rev-vdW-DF2 run on alpha-cristobalite SiO2 (101) surface carrying 4.9 × 10¹⁴ single silanols/cm², band of the O-H stretch of hydrogen-bonded OH bonded to Hf and Si (one mode per cell) at the reacting site before the step O-HfCl3* + H2Se → O-HfCl2(SeH)* + HCl (earlier: HfCl4 binds at O-H and loses Cl as HCl), 1.6 nm² cell (remark: not checked against measurements) finished: infrared intensity I_⊥ (per cell, field perpendicular to the surface plane) = 1.0 km/mol